{"formula": "HfF4 (100) surface", "case": "reaction Hf(py)* + 4 F* → Hf vacancy + HfF4(py)(g) (py = pyridine) at a top Hf atom (originally bonded to 6 F), cell area 1.52 nm²", "xc": "rev-vdW-DF2//r²SCAN+rVV10", "remark": "not checked against measurements", "energy required for desorption of the etch product [eV]": 3.29}
{"formula": "adatom on Rh(111)", "case": "reaction Rh(acac)* → Rh(acac)(g) at the added Rh atom (originally bonded to 3 Rh), cell area 1.55 nm²", "xc": "RPBE//r²SCAN+rVV10", "remark": "not checked against measurements; another spin state is close in energy; its electronic state is in doubt; r2SCAN+rVV10's magnetism here may be an artefact", "energy required for desorption of the etch product [eV]": 2.05}
{"formula": "amorphous HfO2 with 6.7 F/nm²", "case": "reaction Hf(HCOO)2* + 2 F* → Hf vacancy + HfF2(HCOO)2(g) at a top Hf atom (originally bonded to 5 F and 1 O), cell area 1.19 nm²", "xc": "r²SCAN+rVV10", "remark": "not checked against measurements; one patch of a glass that a learned potential made; the surface is metastable, as it has a lower form", "energy required for desorption of the etch product [eV]": 5.42}
{"formula": "InF3 (01-12) surface", "case": "reaction In(NMe2)2* + F* → In vacancy + InF(NMe2)2(g) at a top In atom (originally bonded to 6 F), cell area 1.17 nm²", "xc": "HSE06-D3(BJ)//r²SCAN+rVV10", "remark": "not checked against measurements", "energy required for desorption of the etch product [eV]": 4.71}
{"formula": "CaF2 (111) surface", "case": "reaction Ca(NH3)* + 2 F* → Ca vacancy + CaF2(NH3)(g) at a top Ca atom (originally bonded to 7 F), cell area 1.52 nm²", "xc": "r²SCAN+rVV10", "remark": "not checked against measurements", "energy required for desorption of the etch product [eV]": 6.22}
{"formula": "fluorinated bixbyite Y2O3(111) with 3.1 F/nm²", "case": "reaction YCl2* + F* → Y vacancy + YFCl2(g) at a top Y atom (originally bonded to 3 O and 3 F), cell area 1.94 nm²", "xc": "ωB97M-V//r²SCAN+rVV10", "remark": "not checked against measurements; a state may be metastable", "energy required for desorption of the etch product [eV]": 9.03}
{"formula": "clean wurtzite ZnO(10-10) surface", "case": "reaction Zn(OCH3)2* + 2 H* (on O) → Zn vacancy holding 2 H + Zn(OCH3)2(g) at a top Zn atom (originally bonded to 3 O), cell area 1.34 nm²", "xc": "ωB97M-V//r²SCAN+rVV10", "remark": "not checked against measurements", "energy required for desorption of the etch product [eV]": 3.77}
{"formula": "bare (010) face of beta-phase Ga2O3", "case": "reaction GaCl3(NH3)* + 3 H* (on O) → Ga vacancy holding 3 H + GaCl3(NH3)(g) at a top Ga atom (originally bonded to 3 O), cell area 1.37 nm²", "xc": "rev-vdW-DF2//r²SCAN+rVV10", "remark": "not checked against measurements; a state may be metastable; the surface is metastable, as it has a lower form", "energy required for desorption of the etch product [eV]": 2.70}
{"formula": "fluorinated alpha-Al2O3(0001), 15.3 F/nm²", "case": "reaction Al(OCH3)2* + F* → Al vacancy + AlF(OCH3)2(g) at a top Al atom (originally bonded to 3 O and 3 F), cell area 1.37 nm²", "xc": "HSE06-D3(BJ)//r²SCAN+rVV10", "remark": "not checked against measurements; a state may be metastable", "energy required for desorption of the etch product [eV]": 5.25}
{"formula": "clean bixbyite In2O3(111)", "case": "reaction In(CF3COO)3* + 3 H* (on O) → In vacancy holding 3 H + In(CF3COO)3(g) at a top In atom (originally bonded to 5 O), cell area 1.78 nm²", "xc": "r²SCAN+rVV10", "remark": "not checked against measurements; a state may be metastable", "energy required for desorption of the etch product [eV]": 4.81}
{"formula": "FeCl2(10-14)", "case": "reaction Fe(PMe3)* + 2 Cl* → Fe vacancy + FeCl2(PMe3)(g) at a top Fe atom (originally bonded to 5 Cl), 1.50 nm² cell", "xc": "rev-vdW-DF2//r²SCAN+rVV10", "remark": "not checked against measurements; includes a rearrangement of the surface; its electronic state is in doubt; the vacancy's form may be peculiar to r2SCAN+rVV10", "energy required for desorption of the etch product [eV]": 1.36}
{"formula": "NiCl2(10-14) with one added NiCl2 unit", "case": "reaction Ni(TMEDA)* + 2 Cl* → NiCl2(TMEDA)(g) (TMEDA = tetramethylethylenediamine) at the added Ni atom (originally bonded to 4 Cl), cell area 1.44 nm²", "xc": "ωB97M-V//r²SCAN+rVV10", "remark": "not checked against measurements", "energy required for desorption of the etch product [eV]": 1.57}